Calculated properties

At the r²SCAN level, W3Ti2O12 (Pbcn) (using the In2W3O12 cell parameters) shows a net magnetization of 0.12 μ_B/atom. At the GGA-PBEsol level, Cu4Ni5Co (P4/mmm) (-1.6% [100] uniaxial strain) shows a net magnetization of 0.29 μ_B/atom.